- amorphous Al2O3 with 7.2 F per nm², Cl atom (bonded to Ti; Cl-Ti 2.17 Å) of intact adsorbed TiCl4, coverage 0.90 per nm²: PBEsol ΔSCF on r²SCAN+rVV10 geometries (remark: not checked against measurements; one small patch, and a learned potential made the glass; the surface is metastable, as it has a lower form; partly dissociated, with a bond stretched by over 18%; a bond of the surface opens) core-level Cl 2p3/2 binding-energy shift (relative to Cl bonded to Ti in gaseous TiCl4) -0.87 eV
- Mo(110) with one threefold-site O atom per two top-layer Mo atoms (2×1 periodicity), Cl atom (in BCl2; bonded to B, and to Mo of the surface) of reacted BCl3 (split into BCl2 (on Mo and O) and Cl (on Mo)), coverage 0.89 per nm²: r²SCAN ΔSCF on r²SCAN+rVV10 geometries (remark: not checked against measurements; other products may be lower) core-level Cl 2p3/2 binding-energy shift (relative to Cl bonded to B in gaseous BCl3, after adding the adsorbate-free surface's work function) -1.55 eV, initial-state part of the Cl 2p3/2 shift (relative to Cl bonded to B in gaseous BCl3, after adding the adsorbate-free surface's work function) 1.06 eV, final-state (screening) part of the Cl 2p3/2 shift (relative to Cl bonded to B in gaseous BCl3, after adding the adsorbate-free surface's work function) -2.61 eV
- aminated m-HfO2(001) with 3.8 bridging NH2/nm² and 3.8 bridging OH/nm², Cl atom (in Cl3Hf; bonded to Hf; accepting an H bond from N; one of 2 alike) of the adsorbed product of the step N-H* + HfCl4 → N-HfCl3* + HCl, coverage 0.95 per nm²: HSE06 ΔSCF on r²SCAN+rVV10 geometries (remark: not checked against measurements; the surface is metastable, as it has a lower form; the product may have lower forms) core-level Cl 2p3/2 binding-energy shift (relative to Cl bonded to Hf in gaseous HfCl4) -3.44 eV
- dehydrated a-SiO2 (strained, exposed Si sites, 1.4 free OH nm⁻²), Cl atom (in Cl3Hf; bonded to Hf; one of 3 alike) of the adsorbed product of the step O-H* + HfCl4 → O-HfCl3* + HCl, coverage 0.69 per nm²: PBEsol ΔSCF on r²SCAN+rVV10 geometries (remark: not checked against measurements; one small patch, and a learned potential made the glass; the surface is metastable, as it has a lower form; the product may have lower forms) core-level Cl 2p3/2 binding-energy shift (relative to Cl bonded to Hf in gaseous HfCl4) -0.80 eV